Computed values

| compound | system | functional | remark | Δz$_{max}$ of the film's O beyond its outermost cations [Å] |
|---|---|---|---|---|
| polar o-phase (Pca21) Hf$_{0.5}$Zr$_{0.5}$O$_2$ (001) layer between two grounded Si-terminated CoSi$_2$ (001) contacts | 8 cation planes thick, ordered alloy, fluorite-type CoSi2 strained to fit the film, abrupt single-domain model, polarization counted from cubic fluorite, with 1/2 O added and 1/2 H added for each outermost cation at its top interface, polarized away from the top interface, at the interface that the polarization points away from | r²SCAN+rVV10 | not checked against measurements; the electrode is strained by up to 5.1%; an electrode reconstructed | 1.30 |
| a shorted capacitor of polar (Pca21) Hf0.5Zr0.5O2 (111) between Rh(111) electrodes | 6 cation planes thick, ordered alloy, fcc Rh strained to fit the film, abrupt single-domain model, polarization counted from cubic fluorite, with 1/2 F added for each outermost cation at its top interface, polarized away from the top interface, at the interface that the polarization points away from | r²SCAN+rVV10 | not checked against measurements | 2.12 |